First-principles data

MACE-MPA-0 (machine-learned potential) run on Ta5WRu4 (P4/mmm), (110)-oriented surface, film 6.8 angstroms in thickness finished: surface energy γ = 2.1 J/m²
HSE06 run on RbLiTeCl6 (P312), (11-20) surface, 9.9 Å film finished: surface energy γ = 0.2 J/m²
PET-OMat-S (machine-learned potential) run on RbCrI3 (C2/m), (100)-oriented surface, film 6.8 angstroms in thickness finished: surface energy γ = 0.0 J/m²
HSE06 run on Co2PdNi (P-6m2), (11-20) surface, 3.8 Å film (remark: doubtful: it includes the strain energy of another functional's geometry) finished: surface energy γ = 1.4 J/m²
HISS run on ZnReF6 (R-3), (11-20)-oriented surface, film 5.2 angstroms in thickness (remark: doubtful: it includes the strain energy of another functional's geometry) finished: surface energy γ = 0.8 J/m²
HSE06 run on TaRh2 (I41/amd), (001) surface, 12.0 Å film (remark: doubtful: it includes the strain energy of another functional's geometry) finished: surface energy γ = 2.8 J/m²
HSE06 run on MgCd3S3Se (P3m1), (11-20)-oriented surface, film 4.1 angstroms in thickness finished: surface energy γ = 0.3 J/m²
BEEF-vdW run on AlB3N4 (R3m), (11-20)-oriented surface, film 4.0 angstroms in thickness (remark: doubtful: it includes the strain energy of another functional's geometry) finished: surface energy γ = 1.8 J/m²
PBEsol run on Bi3TeSe3 (P2_1/m), (010)-oriented surface, film 4.0 angstroms in thickness finished: surface energy γ = 0.2 J/m²
HSE06 run on η-AuSn4 (Ccce), (100)-oriented surface, film 13.1 angstroms in thickness (remark: doubtful: it includes the strain energy of another functional's geometry) finished: surface energy γ = 0.6 J/m²
PBEsol run on LiBaP (P-6m2), (11-20)-oriented surface, film 4.4 angstroms in thickness finished: surface energy γ = 0.5 J/m²
PET-OMat-S (machine-learned potential) run on MnAl5 (P6_322), (10-10)-oriented surface, film 4.1 angstroms in thickness finished: surface energy γ = 1.3 J/m²